First-principles data

## zinc metasilicate ilmenite, Au atom occupying a Si lattice site (AuSi), 1 in 8
DFT-r2SCAN results
unit-cell parameter a: 4.821 Å
unit cell dimension c: 13.82 Å
average distance from the dopant site to its 6 nearest neighbors: 2.061 Å
relative variation of the volume per atom: 3.683 %

## CuBaGe3 [I4mm], Sr atom occupying a Ba lattice site (SrBa), 1 in 5
DFT-PBEsol results
density of states N(E) averaged over approximately EF ± 0.4 eV: 0.269 states/eV per atom

## strontium orthosilicate [I4/mmm]
DFT (LDA) results
CBM effective mass: 0.53 m0

## ZnCaSi2N4 [I-4]
N12 results
bulk modulus B0: 166 GPa